Simulation summary

1. Co₂Mn₃O₈ in Pmn2₁: r2SCAN+U largest local moment 2.58 Bohr magnetons, saturation magnetic polarisation Js 0.27 T, lowest energy among non-FM spin configurations, referenced to FM -43 meV per magnetic atom
2. Ca₂CrCl₆ in P-1: r2SCAN+rVV10 largest local moment 3.43 Bohr magnetons, saturation magnetic polarisation Js 0.00 T, lowest energy among non-FM spin configurations, referenced to FM -2 meV per magnetic atom
3. WI₃ in P6₃/mcm: r2SCAN+U+rVV10 largest local moment 2.21 Bohr magnetons, saturation magnetic polarisation Js 0.00 T, lowest energy among non-FM spin configurations, referenced to FM -156 meV per magnetic atom
4. NaMn₄O₈ in C2/m: r2SCAN+U (remark: the magnetic order is undecided) largest local moment 3.29 Bohr magnetons, saturation magnetic polarisation Js 0.36 T, lowest energy among non-FM spin configurations, referenced to FM -6 meV per magnetic atom
5. CeOF in P4/nmm: DFT (r2SCAN) largest local moment 0.92 Bohr magnetons, saturation magnetic polarisation Js 0.25 T, lowest energy among non-FM spin configurations, referenced to FM 1 meV per magnetic atom
6. Mn₃Ni₃SbAs₂ in I-4m2: DFT (r2SCAN) largest local moment 3.85 Bohr magnetons, saturation magnetic polarisation Js 1.01 T, absolute DOS spin polarization at EF 72 %, lowest energy among non-FM spin configurations, referenced to FM 148 meV per magnetic atom
7. Na₆MnTe₄ in P6₃mc: DFT (r2SCAN) largest local moment 4.34 Bohr magnetons, saturation magnetic polarisation Js 0.00 T, lowest energy among non-FM spin configurations, referenced to FM -2 meV per magnetic atom
8. NaV₂F₆ in P312: r2SCAN+U (remark: the magnetic order is undecided) largest local moment 2.18 Bohr magnetons, saturation magnetic polarisation Js 0.50 T, lowest energy among non-FM spin configurations, referenced to FM 0.0 meV per magnetic atom